First-principles data

amorphous SiO2 with 4.1 OH per nm², (cyclopentadienyl)tris(dimethylamido)hafnium adsorbed on a full inhibitor layer of benzotriazole (bound by benzotriazole + OH* → C6H4N3* + H2O; 2.1 per nm²), 1.45 nm² cell by r²SCAN+rVV10 (remark: not checked against measurements; one patch of a glass that a learned potential made; the slab has a lower form) -> energy of molecular adsorption, with negative values meaning bound -0.98 eV
bare W(110), Mo(CO)6 adsorbed on a full inhibitor layer of pyridine (bound by pyridine → C5H4N* + ½ H2; 4.7 per nm²), 1.48 nm² cell by rev-vdW-DF2//r²SCAN+rVV10 (remark: not checked against measurements) -> energy of molecular adsorption, with negative values meaning bound -0.33 eV
amorphous Si3N4 with 4.3×10¹⁴ cm⁻² NH2 and 4.3×10¹⁴ cm⁻² NH, MoO2Cl2 adsorbed on a full inhibitor layer of trichloro(propyl)silane (bound by Si(nPr)Cl3 + H* → SiC3H7Cl2* + HCl; 2.6 per nm²), in-plane cell area 1.16 nm² by optB88-vdW//r²SCAN+rVV10 (remark: not checked against measurements; one patch of a glass that a learned potential made; the slab has a lower form) -> energy of molecular adsorption, with negative values meaning bound -0.67 eV
bare Cu(111) surface, (cyclopentadienyl)tris(dimethylamido)hafnium adsorbed on a full inhibitor layer of 1,3-dimethylimidazol-2-ylidene (bound by IMe → C5H7N2* + ½ H2; 3.4 per nm²), in-plane cell area 1.48 nm² by rev-vdW-DF2//r²SCAN+rVV10 (remark: not checked against measurements) -> energy of molecular adsorption, with negative values meaning bound -0.70 eV